Calculated properties

1. amorphous oxide of In and Zn in the atomic ratio 1:3, O atom (bonded to 2 In and 2 Zn; 3.90 Å from the defect) (the lower in shift of 2 such) at an O vacancy with one H 4.1 Å away (charge -1; as H on metal; the missing O was bonded to 1 In and 3 Zn; the metals nearest to the vacant site are In at 1.4 Å, Zn at 1.8 Å, Zn at 2.1 Å, Zn at 2.7 Å and Zn at 3.3 Å): r²SCAN (remark: not checked against measurements; a learned potential made the glass; it may ionize in a larger cell; metals trap two of the electrons, and in HSE06 such forms are almost never as stable as charge +1; without the cell's charged background, about 0.2 eV higher per unit of positive charge; with the core hole its sign may differ) initial-state contribution to the O 1s binding energy shift from the average over O atoms in the defect-free film -0.04 eV, initial-state O 1s core-level binding energy shift relative to the same atom in the defect-free structure 0.08 eV
2. β-Ga2O3, C–Ti defect pair (C_O–Ti_Ga), charge 0, spin 1/2, on the Ga site with 6 O at a mean 2.00 Å and the O site with 3 Ga at a mean 1.87 Å, about Cs symmetry, nucleus: Ga with 4 O at 1.83 to 1.87 Å, 3.32 Å from the atom with the most spin, mean of 2 alike: DD-PBE0 on HSE06 geometries (remark: this charge is never the stable one) ⁶⁹Ga quadrupole coupling constant 13.7 MHz, integrated spin magnetization in the atom's Voronoi volume -0.001 electrons
3. Si52N56H16 model of Si-rich a-SiN:H with 13% hydrogen content, reaction Si-H + HCl → Si-Cl + H2 of one molecule with one Si-H bond, at one 1.48 Å bond picked as typical, with the attacked Si bonded to 1 H, 2 N and 1 Si, and the leaving H to 1 Si, before the molecule comes: r2SCAN+rVV10 (remark: the glass is a bond-switching model) Bader effective charge of the Si being attacked 2.14 e, leaving H Bader charge -0.65 e
4. adsorbate-free Ru(0001), C atom (bonded to H, 2 C and Mo; C-C 1.39 to 1.42 Å, C-Mo 2.40 Å; one of 5 alike) of intact adsorbed Mo(C6H6)2, surface coverage 0.99 nm⁻²: r2SCAN ΔSCF on r2SCAN+rVV10 geometries (remark: its lab check passed, but had no case like this; partly dissociated, with a bond stretched by over 18%; at best metastable, as a reacted form is lower; a charge-transfer final state, so the main line may lie higher) C 1s binding energy (referenced to the Fermi level, calibrated to one measured line) 284.87 eV
5. gas-phase dissociative ionization e⁻ + Zr(OMe)4(SMe2) → Zr(OMe)3(SMe2) + OCH3⁺ (rearranged) + 2 e⁻: ωB97M-V//ωB97X-D3(BJ) (remark: not checked against measurements) thermodynamic threshold (T = 0 K) 11.99 eV
6. MgZn7Se8 (magnesium zinc selenide) (F-43m), C substituting for Se (C_Se), site 16e of an ordered alloy, neighbours 3×Zn and 1×Mg, ⟨d⟩ = 2.47 Å: r2SCAN with HSE06 band edges (remark: such peaks were too low in GaN) peak photon energy emitted if hole capture by the -2 charge state is radiative 1.45 eV
7. molecular O2 trapped interstitially in an amorphous In/Ga/Zn oxide, In:Ga:Zn = 4:2:3, at a site beside a void where it rests at charge 0 as a triplet O2 molecule, with O bonded to Zn at 2.32 Å, Zn at 2.37 Å, and O bonded to Zn at 2.23 Å, Fermi level at the conduction band minimum, against O2 gas: DD-PBE0 (remark: a learned potential made the glass; not checked against measurements, and a related check on crystals missed; without dispersion; one site in one model; includes a lasting rearrangement of the glass) defect formation energy, q = -1 0.34 eV
8. TaB2 (tantalum boride) (P6/mmm), Pd diffusion via vacancies, substituting for Ta, as a complex with a vacant Ta site: r²SCAN net atomic charge of Pd from Bader analysis, lowest-energy state -0.09 e, local magnetic moment on Pd in the most stable configuration 0 μ_B, relaxation volume Ω_rel of the lowest-energy state -1.1 Å^3, nearest palladium-boron separation in the lowest-energy state 2.11 Å
9. GaN (gallium nitride) (P63mc), ordered alloy with B substituting for 1 of 8 Ga atoms, WZ structure, P3m1 Ga7BN8 cell, charge state q = 0, tension ∥ [0001], other σij = 0: r²SCAN bond distance r_B–N (bond with the largest elongation, ε_tensile = 8.1%) 1.894 Å, bond distance r_B–N (bond with the largest elongation, ε_tensile = 8.4%) 1.971 Å, bond distance r_B–N (bond with the largest elongation, ε_tensile = 8.8%) 2.086 Å, bond distance r_B–N (bond with the largest elongation, ε_tensile = 10%) 2.456 Å
10. the aqueous half-reaction [GeF2(OH)2(H2O)2] + 2 e⁻ ⇌ [GeOF2]²⁻ + 3 H2O: r2SCAN-D4/SMD//B3LYP-D4 with 12 explicit outer waters (remark: the method's mean absolute error on like measurements is 0.30 V) standard redox potential (vs. SHE) -0.71 V
11. amorphous In-Ga-Zn oxide (In:Ga:Zn = 3:1:1), O atom (bonded to 4 In; 2.76 Å from the defect) at an O vacancy holding one H (charge -1; as H on metal; the missing O was bonded to 4 In; nearest metals In at 2.1 Å, In at 2.1 Å, In at 2.5 Å, In at 2.6 Å and In at 2.8 Å): r²SCAN (remark: not checked against measurements; a learned potential made the glass; it may ionize in a larger cell; metals trap two of the electrons, and in HSE06 such forms are almost never as stable as charge +1; without the cell's charged background, about 0.2 eV higher per unit of positive charge; with the core hole its sign may differ) initial-state contribution to the O 1s binding energy shift from the average over O atoms in the defect-free film -0.14 eV, initial-state O 1s core-level binding energy shift relative to the same atom in the defect-free structure -0.10 eV
12. reaction SiH* → H* + Si* on Si-terminated Mo3Si(110) precovered with 4.4 Cl per nm², 1.35 nm² surface supercell: rev-vdW-DF2 (remark: not checked against measurements) ΔE_rxn (species adsorbed separately) 0.22 eV
13. wurtzite AlN (P63mc), S on N's site next to Zr on Al's site, charge -1, spin 1/2, about C1 symmetry, nucleus: Al with 4 N at 1.82 to 1.91 Å, 3.12 Å from the atom with the most spin: r2SCAN on HSE06 geometries (remark: the ground state is unsure) ²⁷Al CQ -5.28 MHz, integrated spin magnetization in the atom's Voronoi volume 0.004 electrons
14. amorphous oxide of Ga and Zn in the atomic ratio 1:2, Zn atom (bonded to 4 O at 1.91 to 2.08 Å), pristine structure from quench run 6: r²SCAN (remark: such values missed their lab check; a learned potential made the glass) QCC C_Q for Zn-67 22.5 MHz, asymmetry parameter η of the electric field gradient tensor 0.82
15. Si (Fd-3m), Se substituting for Si at an undissociated 60° dislocation, Burgers vector 1/2⟨110⟩, line along ⟨110⟩, glide plane (111), core structure: glide set, with a 5/7 ring and its core atoms paired along the line, one defect per 15.4 Å of line: HSE06 on r2SCAN geometries (remark: the same calculation in r2SCAN missed its lab check) binding energy to the dislocation (positive = attractive) for a mid-gap Fermi level, charge state 0 at the core and +1 in the bulk 1.29 eV, dislocation binding energy of the defect with charge 0, positive if attractive 1.63 eV
16. reaction Ni(EtCp)2* → Ni(cyclo[C(CHCH3)CHCHCHCH])(EtCp)* + H* on Ni/Si-terminated NiSi(111) precovered with 2.6 H per nm², 1.54 nm² surface supercell: RPBE//rev-vdW-DF2 reaction barrier measured from the adsorbed reactant 0.89 eV, ETS(covered) − ETS(clean), both relative to the gas phase 0.48 eV
17. amorphous In2O3, O atom (bonded to 4 In; 2.68 Å from the defect) at an O vacancy (charge +2; the missing O was bonded to 4 In; nearest metals In at 2.3 Å, In at 2.5 Å, In at 2.5 Å, In at 2.7 Å and In at 3.7 Å): HSE06 on r2SCAN geometries (remark: such values missed their lab check; a learned potential made the glass) C_Q(¹⁷O) 3.03 MHz
18. hydroxylated α-Al2O3(0001) surface with 15.3 bridging OH groups per nm², C atom (in a molecule with no bond to the surface; bonded to H, 2 C and Zr; one of 5 alike) of intact adsorbed ZrCp(NMe2)3, surface coverage 0.73 nm⁻²: PBEsol ΔSCF on r2SCAN+rVV10 geometries (remark: not checked against measurements) ΔBE(C 1s) vs. gas-phase ZrCp(NMe2)3 C bonded to H, 2 C and Zr -0.99 eV
19. bixbyite Y2O3, interstitial K (K_i) diffusion, path: the lowest for long-range travel, charge +1: HSE06 (remark: not checked against measurements) migration energy barrier 1.55 eV, migration volume ΔVm = ∂Em/∂P 5.2 Å^3, biaxial strain sensitivity of the activation energy for migration, (001) plane, tension positive, signed minimum over orientations -119 meV/%, strain derivative of the migration barrier for biaxial strain in the (001) plane (tensile positive), maximum over orientations -3 meV/%, smallest signed change in migration barrier per unit tensile strain over all orientations, uniaxial stress along [110] -94 meV/%, maximum strain derivative of the migration barrier over orientations, uniaxial stress along [110] (tensile strain positive) 65 meV/%
20. HfZrO4 (hafnium zirconium oxide) (P-1), Co interstitial (Co_i), chemically ordered alloy: HSE06 (remark: a lower state may be missing; less sure for a partly filled d or f shell; the host's gap may be too narrow; this method missed its lab check) (0/-1) CTL above the VBM 4.99 eV, (0/-1) CTL below the CBM 0.45 eV
21. amorphous oxide of Ga and Zn in the atomic ratio 5:1, Ga atom (neighbours O at 1.83, 1.85, 1.86 and 1.89 Å; nearest metal Zn at 3.12 Å; 2.65 Å from the defect) at interstitial H (charge 0; as unbonded H; nearest metals Zn at 2.4 Å, Ga at 2.6 Å, Ga at 2.7 Å, Ga at 2.7 Å and Ga at 2.8 Å): HSE06 on r2SCAN geometries (remark: a learned potential made the glass; this method's Ga and In couplings were 30 to 70% too small in two measured radicals; the isotropic part lacks core polarization; this form is never the stable one in HSE06) isotropic hyperfine coupling a_iso of gallium-69 -30.5 MHz, gallium-69 principal hyperfine value of least magnitude -29.4 MHz, ⁶⁹Ga hyperfine principal value (intermediate in magnitude) -30.6 MHz, largest-magnitude principal component of the gallium-69 hyperfine interaction -31.4 MHz
22. a-InGaZnO (In:Ga:Zn = 10:1:1), In atom (bonded to 6 O; 3.28 Å from the defect) at an O vacancy holding one H (charge -1; as H on metal; the missing O was bonded to 4 In; nearest metals In at 2.0 Å, In at 2.0 Å, In at 2.5 Å, In at 2.5 Å and Zn at 3.4 Å): r²SCAN (remark: not checked against measurements; a learned potential made the glass; it may ionize in a larger cell; metals trap two of the electrons, and in HSE06 such forms are almost never as stable as charge +1; without the cell's charged background, about 0.2 eV higher per unit of positive charge; with the core hole its sign may differ) initial-state contribution to the In 1s binding energy shift from the average over In atoms in the defect-free film 0.04 eV, initial-state In 1s core-level binding energy shift relative to the same atom in the defect-free structure 0.07 eV
23. bilayer of GaSe-type GaInS2 (S-Ga-In-S from the bottom) on HfSe2 in AbC BaaB stacking, stacking notation starts at the bottom, capitals mark anions, common in-plane lattice imposed on the layers: rev-vdW-DF2 (remark: not checked against measurements) valence band edge referenced to the upper vacuum level -6.064 eV, CBM energy referenced to the top-surface vacuum level -5.580 eV
24. product complex of the gas-phase abstraction Ru(C6H6)(chd) + F → Ru(cyclo[CH2CHCHCHCHCH])(C6H6) + HF, doublet; chd: 1,3-cyclohexadiene: ωB97X-D3(BJ) entropy relative to the separated reactants at 298 K and 1 bar -101.7 J/(mol K), Σq_Hirshfeld (atoms of reactant 1) 0.23 e, total spin population on the atoms of the first reactant 1.00
25. antipolar orthorhombic Pbca Hf0.25Zr0.75O2 with a scandium cation fraction of 6.25% and a compensating oxygen-vacancy concentration of 1.56% of O sites, zero pressure, one Zr23Hf7Sc2O63 SQS: r2SCAN+rVV10 ECN of Sc 6.3, mean bond length around Sc 2.143 Å, ECN of Zr 6.8, mean bond length around Zr 2.146 Å, ECN of Hf 6.7, mean bond length around Hf 2.128 Å
26. O-site N near the a-Al2O3/a-InGa3Zn2O8 interface, z = 1.1 Å into a-InGa3Zn2O8 (z = 0 at interface 1), bonding neighbors: 2 Ga, 1 In: TASK (remark: one site in one model; shallow levels aren't counted; includes a wider rearrangement of the stack; a more oxidized form may be more stable; its depth differs with its charge) equilibrium charge state for EF = E_VBM of a-InGa3Zn2O8 5 e, q at EF = E_CBM of amorphous InGa3Zn2O8 -1 e
27. ferroelectric orthorhombic ZrO2 (space group Pca21) with 3.12% of the anion sites occupied by N and 3.12% by Cl, Zr32O60N2Cl2 simulation cell under stress-free conditions, homogeneous 180° switching with the roles of the ferroelectric and spacer layers reversed: PBEsol (remark: the same calculation in r2SCAN+rVV10 missed its lab check; real films switch at far lower fields) forward intrinsic coercive field (maximum-slope estimate from the switching path) 10.1 MV/cm, backward intrinsic coercive field (maximum-slope estimate from the switching path) 1.4 MV/cm
28. SiO2 on Si0.5Ge0.5(001) pseudomorphic to Si, O atom (bonded to 2 Si at 1.64 to 1.65 Å with an angle of 157°; 2.6 Å from the defect's centre; 2.2 Å into the amorphous SiO2 from the interface) at an O vacancy (charge 0; 3.0 Å into the amorphous SiO2 from the interface) in a stack: r2SCAN ΔSCF on HSE06 geometries (remark: atoms' shifts narrowly missed their lab check; one small model of the interface; the alloy is an ordered stand-in) EB − ⟨EB⟩ for O 1s (average taken inside the amorphous SiO2 without the defect) -0.43 eV
29. HO2⁻ cleavage of the Si–N bond in Si(NHSiH3)2(NH2)–NHSiH3 (Si3N4 cluster model) in aqueous solution, without O–O bond scission, 3 additional explicit H₂O, etchant at 1 mol L⁻¹, associative reaction path: PBE0-D3(BJ)/SMD//B3LYP-D4 (remark: this method missed its lab check; ωB97M-V's Si-N barriers are far below those from measured etch rates) ΔG‡ at 25 °C (maximum rise in G from the reactants or any prior minimum) 53.1 kJ mol⁻¹, log10 of the pseudo-first-order Eyring rate constant per bond in s⁻¹ at 25 °C and 1 mol/L etchant 3.5
30. amorphous oxide of In and Ga in the atomic ratio 2:1, O atom (bonded to 2 In and 1 Ga; 3.25 Å from the defect) at an O vacancy holding two H (charge +2; as one H on metal and a hydroxyl; the missing O was bonded to 1 In and 2 Ga; nearest metals Ga at 1.8 Å, Ga at 2.0 Å, In at 2.6 Å, In at 3.3 Å and In at 3.3 Å): r²SCAN (remark: such values missed their lab check; a learned potential made the glass; includes a lasting rearrangement of the glass) C_Q(¹⁷O) 5.12 MHz, asymmetry parameter η of the electric field gradient tensor 0.31
31. adatom of oxygen on the (111)-oriented rhodium surface, 8 O adatoms per cell (14.2 nm⁻²), the most weakly bound one in its preferred site while the rest remain adsorbed: rev-vdW-DF2 max. host atom displacement (combined effect of all O in the cell) 0.18 Å, total strain energy of the substrate in the simulation cell, arising from all its O atoms 0.63 eV
32. 4H-SiC, Cl–P defect pair (Cl_C–P_Si), 4H polytype, charge +1, spin 1/2, on the hexagonal site of C and the hexagonal site of Si, about Cs symmetry, nucleus: Si with 4 C at 1.89 to 1.90 Å, 2.65 Å from the atom with the most spin: PBEsol on HSE06 geometries integrated spin magnetization in the atom's Voronoi volume 0.046 electrons